Computed values

We ran transition-state theory on optB88-vdW//r²SCAN+rVV10 on the reaction Hf(NMe2)4 → Hf(NMe2)3* + NMe2* (Hf(NMe2)4 = tetrakis(dimethylamido)hafnium) at a full inhibitor layer of butylphosphonic acid (bound by BuPO3H2 → PC4H10O3* + ½ H2; 5.4 per nm²), less one molecule per cell, on clean cobalt (0001) surface (1.47 nm² periodic slab, gas held at 10 Pa) (remark: not checked against measurements; a structure isn't fully relaxed; from a constrained structure, not a true saddle; the inhibitors move aside, over an unknown barrier; with estimated vibrations) and found that its log10 k_fwd (k_fwd in s⁻¹, adsorbed reactant) at 250 °C is -42.9.

When RuO4 adsorbed on α-cristobalite SiO2(101) slab terminated with OCH3 at 4.9 groups/nm² (1.63 nm² periodic slab model) is calculated with transition-state theory on HSE06-D3(BJ)//r²SCAN+rVV10 (remark: not checked against measurements), the Arrhenius E_des for intact molecular desorption at 250 °C is 0.38 eV, the log10 k_des (k_des in s⁻¹) for desorption of the intact molecule at 150 °C is 10.9, the log10 k_des (k_des in s⁻¹) for desorption of the intact molecule at 250 °C is 11.8, the log10 k_des (k_des in s⁻¹) for desorption of the intact molecule at 350 °C is 12.3 and the log10 k_des (k_des in s⁻¹) for desorption of the intact molecule at 450 °C is 12.7.

We ran transition-state theory on optB88-vdW//r²SCAN+rVV10 on the reaction MoF6 → MoF5* + F* at a full inhibitor layer of butylphosphonic acid (bound by BuPO3H2 → PC4H10O3* + ½ H2; 5.4 per nm²) on clean tungsten (110) surface (1.48 nm² periodic slab, gas held at 10 Pa) (remark: not checked against measurements; each molecule is taken to wait as the bound ion; from a constrained structure, not a true saddle; the adsorbed precursor is ionized, so this holds only at about one per cell; the inhibitors move aside, over an unknown barrier; the top may be a constrained point on the way into the layer; with estimated vibrations) and found that its log10 k_fwd (k_fwd in s⁻¹, adsorbed reactant) at 400 °C is -3.2.

When bis(ethylcyclopentadienyl)ruthenium adsorbed on a full inhibitor layer of (dimethylamino)trimethylsilane (bound by SiMe3(NMe2) → SiC5H14N* + ½ H2; 2.2 per nm²), less one molecule per cell, on bare Ru(10-10) (0.92 nm² cell) is calculated with transition-state theory on r²SCAN+rVV10 (remark: not checked against measurements; crowded by its periodic images; its electronic state is in doubt; r2SCAN+rVV10's magnetism here may be an artefact; with estimated vibrations), the Arrhenius E_des for intact molecular desorption at 250 °C is 1.31 eV, the log10 of the prefactor of molecular desorption in s⁻¹ at 250 °C is 18.2, the log10 k_des (k_des in s⁻¹) for desorption of the intact molecule at 150 °C is 2.6, the log10 k_des (k_des in s⁻¹) for desorption of the intact molecule at 250 °C is 5.6 and the log10 k_des (k_des in s⁻¹) for desorption of the intact molecule at 350 °C is 7.6.

We ran r²SCAN+rVV10 on the reaction Si-H* + MoCl5 → Si-Cl* + MoHCl4 on (0001) face of 4H-SiC with a single hydrogen atom on every outermost silicon (0.98 nm² periodic slab model) (remark: on the hexagonally stacked one of this polytype's two terraces) and found that its final-state (FS) bond length of the new Si–Cl bond is 2.07 Å.

When the reaction Hf(MeCp)2Me2 → Hf(MeCp)2Me* + Me* (Hf(MeCp)2Me2 = dimethylbis(methylcyclopentadienyl)hafnium) on bare C54-TiSi2(001) (1.57 nm² cell) is calculated with optB88-vdW//r²SCAN+rVV10 (remark: r2SCAN+rVV10 missed its lab check on barriers; includes a rearrangement of the surface; its electronic state is in doubt; the saddle may be that of another motion; the slab has a lower form), the activation barrier relative to the adsorbed state is 0.55 eV.

We ran r²SCAN+rVV10 on the reaction [C6H6N]* + ZrCp(NMe2)3 → NMe2* + [C6H6N]Zr(C5H5)(NMe2)2* (ZrCp(NMe2)3 = (cyclopentadienyl)tris(dimethylamido)zirconium) at a full inhibitor layer of aniline (bound by aniline → C6H6N* + ½ H2; 4.5 per nm²), less one molecule per cell, on bare TiN(100) slab (1.78 nm² periodic slab model) (remark: not checked against measurements; a product has no bond to the surface, and might desorb; other bonds change too) and found that its E(adsorbed products) − E(separated reactants) is -0.69 eV.

When the reaction [CH3S]* + HfCl4 → Cl* + [CH3S]HfCl3 at a full inhibitor layer of methanethiol (bound by MeSH + OH* → CH3S* + H2O; 3.3 per nm²) on OH-terminated amorphous HfO2 (6.7 OH nm⁻²) (1.19 nm² periodic slab model) is calculated with optB88-vdW//r²SCAN+rVV10 (remark: not checked against measurements; one patch of a glass that a learned potential made), the reaction energy to the fully separated products, referenced to the separated reactants is 0.11 eV.

We ran r²SCAN+rVV10 on the reaction MoO2(acac)* + H2 → MoHO2* + Hacac on amorphous TiO2 with 4.1 OH per nm² after the reaction O-H* + MoO2(acac)2 → O-MoO2(acac)* + Hacac (1.46 nm² periodic slab model) (remark: one patch of a glass that a learned potential made; the precursor's own reaction is doubtful) and found that its final-state (FS) bond length of the new Mo–H bond is 1.72 Å.

We ran transition-state theory on HSE06-D3(BJ)//r²SCAN+rVV10 on the reaction Ru(tmm)(CO)3 → Ru(tmm)(CO)2* + CO (Ru(tmm)(CO)3 = tricarbonyl(trimethylenemethane)ruthenium) at a full inhibitor layer of (dimethylamino)trimethylsilane (bound by SiMe3(NMe2) + H* → SiC3H9* + C2H7N; 3.3 per nm²) on Si0.5Ge0.5(100), with OH on each dimer's Si and H on its Ge, on alternate sides of the row (1.22 nm² cell, gas at 10 Pa) (remark: not checked against measurements; from a constrained structure, not a true saddle; one random arrangement of the alloy; the final products' energy is unknown; with estimated vibrations) and found that its lg(r_net / s⁻¹) per site, competing pathways excluded, T = 150 °C is -72.2, its lg(r_net / s⁻¹) per site, competing pathways excluded, T = 250 °C is -58.7 and its lg(r_net / s⁻¹) per site, competing pathways excluded, T = 350 °C is -49.5.

We ran transition-state theory on r²SCAN+rVV10 on tetrakis(ethylmethylamido)hafnium adsorbed on Si(100)-(2×1), with one OH and one H on each dimer, and every OH on the same side of the row (1.18 nm² cell) (remark: not checked against measurements; crowded by its periodic images) and found that its Arrhenius E_des for intact molecular desorption at 250 °C is 1.18 eV, its log10 of the prefactor of molecular desorption in s⁻¹ at 250 °C is 22.2, its log10 k_des (k_des in s⁻¹) for desorption of the intact molecule at 150 °C is 8.0, its log10 k_des (k_des in s⁻¹) for desorption of the intact molecule at 250 °C is 10.8 and its log10 k_des (k_des in s⁻¹) for desorption of the intact molecule at 350 °C is 12.6.

We ran transition-state theory on rev-vdW-DF2//r²SCAN+rVV10 on MoO2Cl2 adsorbed on a full inhibitor layer of 3-hexyne (bound by hexyne + H* → C6H11*; 2.8 per nm²), less one molecule per cell, on wz-CoO(0001) with 5.7 bridging OH nm⁻², as a model of the native oxide on cobalt (1.40 nm² periodic slab, gas held at 10 Pa) (remark: not checked against measurements; this method nearly closes the oxide's gap; with estimated vibrations) and found that its log10(θ) at adsorption-desorption equilibrium for the intact molecule, 400 °C, reactions ignored is -0.1.